Simulation summary

According to PET-MAD-S 1.6 (machine-learned potential), neutral aluminum on the gallium site (Al$_\text{Ga}$) (site 2 of 2) in Al$_{3}$Ga$_{4}$Sb$_{7}$ [P1] (supercell size: 28 atoms, reference: pure elements) has a defect formation enthalpy ΔH$_{f}$ of -0.03 eV.

According to SG4, neutral tin on the hafnium site (Sn$_\text{Hf}$) in HfSe$_{8}$SnZr$_{2}$ [P$\bar{3}$m1] (supercell size: 48 atoms, reference: pure elements) (remark: doubtful: it includes the strain energy of another functional's geometry) has a defect formation enthalpy ΔH$_{f}$ of 3.17 eV.

According to r2SCAN, a neutral arsenic monovacancy (V$_\text{As}$) in AsB$_{4}$P$_{2}$Sb [P$\bar{4}$m2] (supercell size: 32 atoms, reference: pure elements) has a defect formation enthalpy ΔH$_{f}$ of 5.38 eV.

According to r2SCAN+SOC, neutral vanadium on the tungsten site in VW [Fd$\bar{3}$m] (V-rich limit, 32-atom supercell) (remark: doubtful: it includes the strain energy of another functional's geometry) has a defect formation enthalpy ΔH$_{f}$ of 0.06 eV.

According to r2SCAN, a neutral aluminum monovacancy (V$_\text{Al}$) (4-fold site) in Al$_{3}$Ba$_{2}$Ge$_{4}$Mg [P$\bar{4}$m2] (supercell size: 30 atoms, reference: pure elements) has a defect formation enthalpy ΔH$_{f}$ of -0.54 eV.

According to PBEsol, a neutral sodium monovacancy (V$_\text{Na}$) in Ag$_{3}$HfNaS$_{4}$ [P$\bar{4}$3m] (supercell size: 36 atoms, reference: pure elements) has a defect formation enthalpy ΔH$_{f}$ of 2.78 eV.

At the r2SCAN level, a neutral selenium monovacancy (V$_\text{Se}$) in Pt$_{2}$SSe [P$\bar{4}$m2] (supercell size: 32 atoms, reference: pure elements) shows a defect formation enthalpy ΔH$_{f}$ of 3.77 eV.

According to PBEsol, a neutral Al-on-Sb antisite (next to 4 Ga) in Ga4AlSb5 [I-4] (30-atom cell, from the pure elements) (remark: doubtful) has a defect formation enthalpy ΔH$_{f}$ of 1.53 eV.

At the r2SCAN level, a neutral Ni vacancy (next to 8 Al, 2 Co and 4 Ni) in IrCo2Ni2Al5 [P4mm] (40-atom cell, from the pure elements) shows a defect formation enthalpy ΔH$_{f}$ of 1.49 eV.

At the LDA level, a neutral Li interstitial in β-InSe [P63/mmc] (32-atom cell, Se-rich) (remark: doubtful: it includes the strain energy of another functional's geometry) shows a defect formation enthalpy ΔH$_{f}$ of -0.95 eV.

According to PET-OMat-S (machine-learned potential), neutral palladium on the copper site (Pd$_\text{Cu}$) (next to 8 Cu, 2 Pd and 2 Pt) in Cu$_{6}$PdPt [P4/mmm] (supercell size: 32 atoms, reference: pure elements) has a defect formation enthalpy ΔH$_{f}$ of 0.08 eV.

At the MACE-MPA-0 (machine-learned potential) level, a neutral titanium monovacancy (V$_\text{Ti}$) (next to 4 Al and 8 Ti) in AlCuTi$_{4}$ [P4/mmm] (supercell size: 24 atoms, reference: pure elements) shows a defect formation enthalpy ΔH$_{f}$ of 2.40 eV.

According to SG4, neutral zirconium on the molybdenum site (Zr$_\text{Mo}$) in C$_{5}$MoTi$_{2}$Zr$_{2}$ [R3m] (supercell size: 40 atoms, reference: pure elements) (remark: doubtful: it includes the strain energy of another functional's geometry) has a defect formation enthalpy ΔH$_{f}$ of -1.77 eV.

According to r2SCAN, a neutral silver monovacancy (V$_\text{Ag}$) (next to 4 Ag and 8 Au) in Ag$_{5}$Au$_{7}$ [C2/m] (Au-rich limit, 36-atom supercell) has a defect formation enthalpy ΔH$_{f}$ of 0.59 eV.

According to PBEsol, neutral aluminum on the gallium site (Al$_\text{Ga}$) (next to 1 Al, 8 Ga and 3 Y) in AlGa$_{4}$Y [Pmma] (supercell size: 48 atoms, reference: pure elements) has a defect formation enthalpy ΔH$_{f}$ of 0.12 eV.

According to MACE-MPA-0 (machine-learned potential), a neutral copper monovacancy (V$_\text{Cu}$) (next to 8 Al, 5 Cu and 1 Ni) in Al$_{8}$Cu$_{3}$Ir$_{2}$Ni$_{3}$ [P4mm] (supercell size: 32 atoms, reference: pure elements) has a defect formation enthalpy ΔH$_{f}$ of 0.51 eV.

At the HSE06 level, neutral tellurium on the germanium site (Te$_\text{Ge}$) in Ge$_{2}$Sc$_{7}$Te$_{2}$ [Imm2] (supercell size: 33 atoms, reference: pure elements) (remark: doubtful: it includes the strain energy of another functional's geometry) shows a defect formation enthalpy ΔH$_{f}$ of -0.05 eV.

At the optPBE-vdW level, a neutral Au vacancy (site 2 of 3) in Pd6Au5Al [Immm] (24-atom cell, from the pure elements) (remark: doubtful: it includes the strain energy of another functional's geometry) shows a defect formation enthalpy ΔH$_{f}$ of 1.25 eV.

According to PBEsol, a neutral Pd-on-Zn antisite (site 3 of 3) in La2PdZn4Ga3 [P-4m2] (30-atom cell, from the pure elements) has a defect formation enthalpy ΔH$_{f}$ of -0.35 eV.

At the TM level, a neutral scandium monovacancy (v$_\text{Sc}$) in F$_{6}$ScV [Fm$\bar{3}$m] (supercell size: 32 atoms, reference: pure elements) (remark: doubtful: it includes the strain energy of another functional's geometry) shows a defect formation enthalpy ΔH$_{f}$ of 8.17 eV.

At the MACE-MPA-0 (machine-learned potential) level, a neutral Ga-on-Zr antisite (site 1 of 2) in Zr4GaSnN2 [P-6m2] (32-atom cell, from the pure elements) shows a defect formation enthalpy ΔH$_{f}$ of 3.08 eV.

According to PET-OMAD-S+D3(BJ) (machine-learned potential), neutral gallium on the aluminum site (Ga$_\text{Al}$) (site 2 of 3) in Al$_{5}$GaSb$_{6}$ [R3] (supercell size: 48 atoms, reference: pure elements) has a defect formation enthalpy ΔH$_{f}$ of -0.06 eV.

At the LAK level, a neutral nitrogen monovacancy (V$_\text{N}$) (site 1 of 4) in GaN$_{6}$Sc$_{4}$Y [P2/m] (supercell size: 24 atoms, reference: pure elements) (remark: doubtful: it includes the strain energy of another functional's geometry) shows a defect formation enthalpy ΔH$_{f}$ of 3.19 eV.

At the LDA level, a neutral V vacancy (site 1 of 3) in V5Cr [Cmmm] (24-atom cell, Cr-rich) (remark: doubtful: it includes the strain energy of another functional's geometry) shows a defect formation enthalpy ΔH$_{f}$ of 3.80 eV.